compound  symmetry  case  functional  result
Zn3BeSe2Te2  Pmm2  pressurized to 4.5 GPa  DFT (PBEsol)  lowest optical phonon at the zone centre (negative if imaginary) 41.60 cm⁻¹; mean electronic relative permittivity 7.917; long-wavelength refractive index (mean over directions) 2.814
Cu2AgZn  Pm  -  PET-OMAD-S (machine-learned potential)  lowest optical phonon at the zone centre (negative if imaginary) 87.85 cm⁻¹